When SrPdAuSi2 in F222, orthorhombic is calculated with GAM, the density of states within about 0.4 eV of the Fermi energy is 0.419 states/eV per atom.

When CaCd4Se4Te in Cm, monoclinic is calculated with LDA, the density of states within about 0.4 eV of the Fermi energy is 0.294 states/eV per atom.

We ran HISS+SOC on La3Y3Zn3Al2Ga in Imm2 and found that its density of states within about 0.4 eV of the Fermi energy is 0.528 states/eV per atom and its alloy formation enthalpy from the F-43m parent compounds LaYZnAl and LaYZnGa is -1.299 meV/atom.

When Cr3MnSn2 in P4mm, tetragonal is calculated with PBEsol+SOC, the density of states within about 0.4 eV of the Fermi energy is 1.075 states/eV per atom.

We ran MS0 on Mg3Cd3Pt4Au2 in I4/mmm and found that its density of states within about 0.4 eV of the Fermi energy is 0.277 states/eV per atom.

We ran LDA on Hf10PbSi in C2/m, monoclinic and found that its density of states within about 0.4 eV of the Fermi energy is 0.999 states/eV per atom.

When CoPd2Al3 in P4/mmm is calculated with LDA+SOC, the density of states within about 0.4 eV of the Fermi energy is 0.448 states/eV per atom, the maximum atom-resolved spin moment is 0.355 μB and the maximum absolute local orbital moment is 0.019 μB.

We ran HISS on SmRh3B in Pm-3m and found that its density of states within about 0.4 eV of the Fermi energy is 0.921 states/eV per atom, its spin polarization near the Fermi level is 93.97 % and its maximum atom-resolved spin moment is 5.254 μB.

When CaLa2Zn in P4/mmm, tetragonal is calculated with HSE06, the density of states within about 0.4 eV of the Fermi energy is 0.789 states/eV per atom.

We ran HSE06 on Li3Rh6SiGe2 in Immm and found that its density of states within about 0.4 eV of the Fermi energy is 0.194 states/eV per atom, its shear modulus (VRH average) is 114.4 GPa, its Hill-averaged Young's modulus is 288.5 GPa, its highest Γ-point phonon frequency of the simulation cell is 489.9 cm⁻¹, its alloy formation enthalpy from the Fm-3m parent compounds LiRh2Ge and LiRh2Si is 2.098 meV/atom and its ν (Hill average) is 0.261.

We ran r2SCAN+rVV10 on Zr2AgAl in Cmmm and found that its density of states within about 0.4 eV of the Fermi energy is 0.724 states/eV per atom.

When Sc6In4GaSn in I4/mmm, tetragonal is calculated with PBEsol, the density of states within about 0.4 eV of the Fermi energy is 0.910 states/eV per atom, the shear modulus (VRH average) is 40.51 GPa, the Hill-averaged Young's modulus is 103.0 GPa, the highest Γ-point phonon frequency of the simulation cell is 254.6 cm⁻¹, the alloy formation enthalpy from the P4/mmm parent compounds Sc3In2Ga and Sc3In2Sn is 0.113 meV/atom and the ν (Hill average) is 0.271.